Calculated properties

DFT (r2SCAN) gives ScLaSe$_{2}$ [R3m] (keeping the YScSe$_{2}$ lattice) a calculated VBM–CBM gap of 0.00 eV.
DFT (PBEsol) gives WPbBaO$_{6}$ [P312] a calculated VBM–CBM gap of 1.37 eV.